Simulation summary

Task: estimate the DFT-r2SCAN result for BaLaO2Cl in P4mm.
Answer: cell volume per atom 25.7 Å3/atom

Q: What does DFT-HSE06 give for CsSrCO3F in P-6m2?
A: The computed E_gap is 6.06 eV.